1. thermal ALD recipe for Al3Sc with ScBr3 first, Al(N(CH3)2)3 second and H2 third on (111)-oriented, Al/Sc-terminated Al3Sc, doses: 10 Pa for 2 s then 100 Pa for 10 s then 100 Pa for 10 s, with 5 s purges: a mean-field microkinetic model on optB88-vdW//rev-vdW-DF2 (worse than guessing on published processes) (remark: this model missed its lab check; saturation is unsure, as dense layers rebuild the surface; no growth of Al3Sc, with solid C favoured; that may be false, as this functional puts deposition too far uphill; not yet steady) net GPC (Al, 300 °C) 0.00 atoms/nm², net GPC (Sc, 300 °C) 0.00 atoms/nm²